First-principles data

Cd3Mn2Te5 (space group R-3m), magnetic ordering: ferromagnetic
functional: HSE06
net spin moment: 0.96 μB/atom

lanthanum iron oxide (space group Pm-3m)
functional: PBEsol
net spin moment: 0.56 μB/atom
expt.: LaFeO3 (orthorhombic perovskite, Pnma): saturation moment per atom 0.0088 μB (single crystal, in a saturating field, weak ferromagnetic moment of canted antiferromagnet)

RhCoCuNi (space group Pmm2), ordering with Pmm2 symmetry, 50% of pairs unlike
functional: AM05
net spin moment: 0.81 μB/atom

B2 cobalt monosilicide, P = 1.5 GPa
functional: WC
net spin moment: 0.23 μB/atom

Gd2Ru2In3 (space group Pnma)
functional: PBE+U
net spin moment: 2.05 μB/atom

MnFeNi6 (space group P4/mmm)
functional: PBE
net spin moment: 1.25 μB/atom

VPtTe4 (space group P2/m), +2.4% equibiaxial strain in (001)
functional: PBEsol
net spin moment: 0.27 μB/atom

NiAs-type chromium monoantimonide, input structure in space group P63/mmc
functional: revPBE
net spin moment: 1.41 μB/atom